Computed values

an O vacancy with added NH near the interface of amorphous HfO2 on amorphous In2O3, 2.4 Å into the amorphous In2O3 from interface 1; HSE (remark: one site in one model; the passivant doesn't stay bonded at the defect; the defect moves or rebonds away from this site; this method missed its lab check); 14N isotropic hyperfine interaction at the main spin-bearing atom, charge state +5: 42.8 MHz